DFT results

Within PBEsol (partly with r2SCAN force constants) + T-matrix and Boltzmann transport, H replacing C (HC) in 3C-SiC (F-43m) (q = +1, H displaced from the lattice site on relaxation, similar to a vacancy–interstitial complex, without phonon–carrier scattering) (remark: the same calculation in r2SCAN missed its lab check on dopants that give free carriers; the defect's scattering is probably a little low; may not be converged in the phonon mesh; from a small supercell, whose images affect the defect strongly) is found to have a threshold defect concentration (lowering the lattice thermal conductivity at 300 K by 10%) of 2.2e+18 cm⁻³ and a threshold defect concentration (lowering the lattice thermal conductivity at 300 K by 50%) of 3.9e+19 cm⁻³.

Within HSE06 (partly with r2SCAN force constants) + T-matrix and Boltzmann transport, a substitutional S impurity (SC) in diamond (C) (+1 charge state with 1 unpaired e⁻, excluding scattering by free carriers) (remark: the same calculation in r2SCAN missed its lab check on dopants that give free carriers; leaves out scattering by the defect's spin or reorientation; from a small supercell, whose images affect the defect strongly; the force constants are rough) is found to have a threshold defect concentration (lowering the lattice thermal conductivity at 300 K by 10%) of 1.2e+18 cm⁻³ and a threshold defect concentration (lowering the lattice thermal conductivity at 300 K by 50%) of 1.9e+19 cm⁻³.

A Fe interstitial defect (Fe_i) in sapphire (Al2O3) (charge state +2, free-carrier scattering neglected, directionally averaged) was studied in r2SCAN + T-matrix and Boltzmann transport (remark: this method missed its lab check on dopants that give free carriers; the defect's scattering is probably a little low), where its threshold defect concentration (lowering the lattice thermal conductivity at 300 K by 10%) equals 3.7e+19 cm⁻³ and its threshold defect concentration (lowering the lattice thermal conductivity at 300 K by 50%) equals 6e+20 cm⁻³.

B on Ga's site in ZnInGaO4 (R3m) (ordered model, neutral, averaged over directions) was studied in r2SCAN + T-matrix and Boltzmann transport (remark: this method missed its lab check; the real, disordered material conducts heat much less well), where its threshold defect concentration (lowering the lattice thermal conductivity at 300 K by 10%) equals 4.9e+19 cm⁻³ and its threshold defect concentration (lowering the lattice thermal conductivity at 300 K by 50%) equals 9.6e+20 cm⁻³.